First-principles data

Crystal  Symmetry  System  Theory  Remark  Result
gas-phase dissociative ionization e⁻ + MgCp2(NH3) → MgCp2⁺ + NH3 + 2 e⁻  -  -  r2SCAN-D4//ωB97X-D3(BJ)  not checked against measurements  Eth (thermochemical, 0 K) 8.03 eV
amorphous In-Ga oxide (In:Ga = 1:2)  -  O atom (bonded to 1 In and 3 Ga; 2.82 Å from the defect) at interstitial H (charge -1; as a hydroxyl; nearest metals In at 2.5 Å, In at 2.5 Å, In at 2.5 Å, Ga at 2.9 Å and Ga at 3.1 Å)  HSE06 on r2SCAN geometries  such values missed their lab check; a learned potential made the glass; metals trap two of the electrons, and in HSE06 such forms are almost never as stable as charge +1; includes a lasting rearrangement of the glass  ¹⁷O quadrupolar coupling constant C_Q -2.77 MHz
bare TiN(100) surface  -  C atom (bonded to 3 H and N; one of 2 alike) of intact adsorbed SiH3(NMe2), adsorbate coverage of 0.86 per nm²  PBEsol ΔSCF on r2SCAN+rVV10 geometries  its lab check passed, but had no case like this; the hole is probably overscreened in this small cell  C 1s BE (vs. EF, one-point calibration to experiment) 286.53 eV
cubic Ni₃Si  Pm3̄m  S bound to the Si vacancy, S at a site neighboring 12 Ni  DFT (r2SCAN)  -  net Bader charge of sulfur -0.60 e; sulfur atomic volume V from Bader partitioning 13.5 Å3
bare Si(100), with buckled dimers (p(2×2))  -  N atom (in C8H24N4Ta; bonded to 2 C and Ta; one of 3 alike) of reacted Ta(NMe2)5 (split into C6H18N3Ta (on Si) and 2 × C2H6N (on Si)), coverage 0.85 per nm²  PBEsol ΔSCF on r2SCAN+rVV10 geometries  not checked against measurements; other products may be lower  ΔBE(N 1s) referenced to N with 2 C neighbors and one Ta neighbor in gaseous Ta(NMe2)5, 5-atom average 1.33 eV
aqueous-phase reaction between HCl and AlCl₂(AsH₂)(H₂O) forming AsH₃ and AlCl₃(H₂O)  -  1 molar in pure water, molecules treated as undissociated, explicit solvent omitted  ωB97M-V/C-PCM//B3LYP-D4  checked against only a few measurements  Gibbs free energy change for the reaction at 25 °C -104.6 kJ/mol
Sn–O bond scission in Sn(OH)₃-OSn(OH)₃, a molecular model of SnO₂, via acidic hydrolysis with H₃O⁺ in water  -  1 M etchant, +6 explicit H2O, hydrolytic cleavage  ωB97M-V/SMD//B3LYP-D4  this method missed its lab check; includes the metal's uptake of water; the metal may hold too few waters; forms with a further bridge, which can be much lower, were left out  Gibbs energy change ΔG for forming the prereaction complex from the separated reactants at 25 °C -131.3 kJ/mol; Gibbs energy of the transition state relative to the separated reactants (Sn-O breaks and 2 H transfers, 25 °C) -69.1 kJ/mol; free energy of the product complex with respect to the isolated reactants at 25 °C -103.9 kJ/mol
Zn substituting for Sc at the Σ5 (310)[001] symmetric tilt grain boundary in L12 Al3Sc  -  one solute atom per 1.06 nm²  DFT (PBEsol)  not checked against measurements  effect of solute on work of separation, per solute atom, Rice-Wang (positive = cohesion-enhancing, negative = embrittling), ground-state solute site on either fracture surface -0.56 eV
hydroxylated alpha-phase Al₂O₃ (0001) with 15.3 × 10¹⁴ bridging OH groups per cm²  -  C atom (in a molecule with no bond to the surface; bonded to 3 C and Hf; one of 2 alike) of intact adsorbed Hf(MeCp)2Me(OMe), adsorbate coverage of 0.73 per nm²  r2SCAN+rVV10  -  minimum C–C bond length 1.41 angstrom; longest C–C bond 1.49 angstrom; d(C–Hf) 2.54 angstrom; perpendicular height above the outermost heavy atom of the adsorbate-free substrate 3.8 angstrom
4H-SiC  -  Sc–O defect pair (Sc_Si–Oᵢ), 4H polytype, charge -3, on the Si site with 4 C at 1.88 to 1.89 Å, atom: Sc with 1 O at 1.98 Å and 4 C at 2.15 to 2.23 Å, part of the defect  HSE06 ΔSCF on r2SCAN geometries  such values missed their lab check, which had only other elements  Sc 2p core-level binding energy shift relative to substitutional Sc on the Si site in charge state -1 -0.89 eV
Ge-Ge scission by OH⁻(aq) (Ge model cluster: Ge(OH)₂F-GeH₃)  -  3 additional explicit H₂O, etchant at 1 mol L⁻¹, associative reaction path  ωB97M-V/C-PCM//B3LYP-D4  this method missed its lab check; the change with temperature is unreliable; ωB97M-V's barriers for Ge and SiGe are far above those from measured etch rates  base-10 logarithm of the per-bond Eyring rate in s⁻¹ at 80 °C and an etchant concentration of 1 mol L⁻¹ -0.1
amorphous 1:2:1 indium-gallium-zinc oxide  -  Ga atom (bonded to 4 O; 3.27 Å from the defect) at interstitial H (charge -1; as a hydroxyl; nearest metals Ga at 2.5 Å, In at 2.7 Å, In at 3.0 Å, Ga at 3.1 Å and Zn at 3.1 Å)  HSE06 on r2SCAN geometries  such values missed their lab check; a learned potential made the glass; it may ionize in a larger cell; metals trap two of the electrons, and in HSE06 such forms are almost never as stable as charge +1; the sign means little, as η is near 1  ⁷¹Ga quadrupolar coupling constant C_Q -11.1 MHz
bare Re(0001) surface  -  ordered monolayer of the amine C8H19N (R-NH2 → RNH2*, R = octyl)  BEEF-vdW on rev-vdW-DF2 geometries  this kind of calculation missed its lab check  grafting density giving the lowest per-molecule energy (of 3.81, 4.36 and 5.08) 3.81 molecules/nm²
Ru_3/SiO₂(101) (α-cristobalite, 2.4 OSiMe3 nm⁻², 2.4 OH nm⁻²)  -  -  r2SCAN+rVV10  this method missed its lab check; reactions weren't searched for, so a lower one may exist  energy difference E(surface bonds broken) − E(lowest intact form) -0.17 eV
Mn segregated at the Σ9 (221)[11̄0] symmetric tilt grain boundary in bcc Mo  -  solute on the Mo site 0.8 Å away from the interface plane, boundary area of 0.89 nm² per solute atom  DFT (r2SCAN)  this method missed its lab check  solute binding energy relative to a substitutional site in bulk Mo, negative if bound -0.42 eV
interstitial chlorine in amorphous indium gallium oxide (In:Ga = 1:1)  -  Fermi level at the conduction band edge, relative to ½Cl₂  DFT (r2SCAN)  a learned potential made the glass; not checked against measurements  site-to-site variation (standard deviation) of ΔHf for the defect with charge -1 0.26 eV
beta-Ga2O3  C2/m  Mg on Ga's site next to Sn on Ga's site, charge +1, spin 1/2, on the Ga site with 6 O at a mean 2.00 Å and the Ga site with 6 O at a mean 2.00 Å, about C1 symmetry, nucleus: Ga with 4 O at 1.81 to 1.92 Å, 1.92 Å from the atom with the most spin  r2SCAN on HSE06 geometries  the isotropic part lacks core polarization; in a test radical the isotropic part was over 25% off the all-electron value  A_iso(⁶⁹Ga) -74.9 MHz; Ga-69 dipolar hyperfine constant A_dip (A∥ = A_iso + 2A_dip) 1.83 MHz
the reaction Ir(CH2CCH2)(CO)3* → Ir(CO)3* + CH2CCH2* on Ir(111) precovered with 6.2 CH3C per nm²  -  1.61 nm² cell  r2SCAN+rVV10//rev-vdW-DF2  this method puts whole depositions too far uphill; an adsorbed state may be short-lived  reaction energy at infinite separation of the adsorbed species -0.75 eV
monoclinic ZrO₂  -  Co interstitial (Coᵢ), in the lowest-lying minimum on its diffusion path  hybrid DFT (HSE06)  a rival form or path lies close; the supercell may bias an open shell's anisotropy; not checked against measurements  minimum eigenvalue of the elastic dipole tensor P(q = +2), electron chemical potential at the VBM (positive for a defect that expands the host) 1.0 eV; intermediate principal value of the elastic dipole tensor (positive = expansive) for charge state +2, Fermi level at the VBM 8.0 eV; largest principal elastic dipole component, q = +2, Fermi level referenced to and set at the VBM (positive sign for lattice dilation) 12.5 eV
reaction of adsorbed Ti(CH₃)Cl₃ with adsorbed SiH₃ to adsorbed Ti(CH₃)Cl₂ and adsorbed SiH₃Cl on Si/Ti-terminated C54-TiSi₂(131) (axes a < b < c)  -  -  rev-vdW-DF2  this method missed its lab check; the barrier may be too low, as DFT didn't follow the whole path  activation barrier with respect to the separately adsorbed reactants 1.53 eV
amorphous 5:1:6 indium-gallium-zinc oxide  -  O atom (bonded to 1 In and 3 Zn; 2.73 Å from the defect) at an O vacancy holding two H (charge 0; as two H on metals; the missing O was bonded to 4 Zn; nearest metals Zn at 1.9 Å, Zn at 1.9 Å, Zn at 1.9 Å, Zn at 2.2 Å and Ga at 3.5 Å)  LAK on r2SCAN geometries  such values missed their lab check; a learned potential made the glass; the sign means little, as η is near 1  ¹⁷O quadrupolar coupling constant C_Q -2.42 MHz
bare hexagonal La2O3(0001)  -  ordered monolayer of the carboxylic acid C5H10O2 (R-COOH → RCOO* + H*, R = butyl, H* on a surface anion), 3.74 molecules per nm², 2 per cell  optB88-vdW on rev-vdW-DF2 geometries  not checked against measurements; includes a rearrangement of the surface  per-molecule reaction energy ΔEr (from the uncoated surface and gaseous reactant, ΔEr < 0 favorable) -2.41 eV
gaseous Co(C8H12)(C9H7) (C8H12 has SMILES CC1=C(C)C(C)=C1C, C9H7 has SMILES c1cc[c-]2cccc2c1)  -  from the crystal, s.g. P21, 2 f.u./primitive cell  rev-vdW-DF2  -  lowest harmonic wavenumber 8 cm-1
reaction SiH₃CH₃* → CH₃* + SiH₃* on Si-terminated tetragonal MoSi₂(112) precovered with 6.5 Br per nm²  -  A = 1.24 nm²  harmonic transition-state theory on r2SCAN+rVV10//rev-vdW-DF2  the same calculation in rev-vdW-DF2 missed its lab check on clean surfaces' barriers; the layer has a lower arrangement that the search missed; the surface itself rearranges; the layer rearranges into a higher form than its reference, and a lower one may exist  log10 of the unblocked reaction probability per gas-surface encounter at 300 °C (no blocking by the layer) -23.6